* BeGa2Se4 in I-4: r2SCAN+rVV10, without spin-orbit coupling, averaged at 300 K, over all directions mean hole mass 0.62 mₑ
* Ag3InF6 in P21/c: r2SCAN+rVV10, averaged at 300 K mean hole mass 18.24 mₑ